Computed values

CCSD(T)//ωB97X-D3(BJ) run on reaction of GeH4 with HI to form GeH3I and H2 in the gas phase (remark: the same calculation in ωB97M-V missed its lab check on activation energies; its basis overbinds saddles with such heavy atoms, so the barrier is probably too low) finished: H(TS) − H(separated reactants) at 298 K on the singlet (S = 0) surface = 173.2 kJ mol⁻¹
PBE0-D3(BJ)//ωB97X-D3(BJ) run on reaction of Nb(CH3)3Cl2 with SiH4 to form Nb(SiH3)(CH3)2Cl2 and CH4 in the gas phase (remark: not checked against measurements) finished: H(TS) − H(separated reactants) at 298 K on the singlet (S = 0) surface = 88.5 kJ mol⁻¹
ωB97M-V//ωB97X-D3(BJ) run on gas-phase protolysis MoOCl4 + HN(CH3)2 → MoO(N(CH3)2)Cl3 + HCl (remark: this method missed its lab check on activation energies) finished: H(TS) − H(separated reactants) at 298 K on the singlet (S = 0) surface = 23.4 kJ mol⁻¹
CCSD(T)//PBE0-D3(BJ) run on gas-phase reaction GeMe3(NiPr2) → GeHMe3 + iPrN=CMe2 (remark: not checked against measurements) finished: enthalpy of activation at 298 K (one step) = 297.6 kJ mol⁻¹
PBE0-D3(BJ)//ωB97X-D3(BJ) run on TaF5 + (CH3)2NNH2 → Ta(CH3N(CH3)NH)F4 + HF (protonolysis, gas phase) (remark: the same calculation in ωB97M-V missed its lab check on activation energies; the saddle lies below the separated products) finished: H(TS) − H(separated reactants) at 298 K on the singlet (S = 0) surface = -4.7 kJ mol⁻¹
CCSD(T)//PBE0-D3(BJ) run on gas-phase reaction Y(OiPr)3 + H2O → Y(OH)(OiPr)2 + iPrOH (remark: not checked against measurements; the saddle lies below the separated products; the reactants first form a complex; the barrier from the reactants' complex may be much higher) finished: one-step barrier height in enthalpy at 298 K with respect to the free reactants = -81.4 kJ mol⁻¹
PW6B95-D3(BJ)//ωB97X-D3(BJ) run on the gas-phase ligand exchange MoBr4 + SiH2Cl2 → MoBr3Cl + SiH2BrCl (remark: not checked against measurements) finished: enthalpic barrier at 298 K from infinitely separated reactants along the triplet reaction path = 71.7 kJ mol⁻¹
ωB97M-V//ωB97X-D3(BJ) run on the gas-phase oxidative addition Rh(C2H4)(acac) + Si2H6 → Rh(C2H4)(SiH3)2(acac), acac: acetylacetonate (remark: this method missed its lab check on activation energies) finished: H(TS) − H(separated reactants) at 298 K on the singlet (S = 0) surface = -95.2 kJ mol⁻¹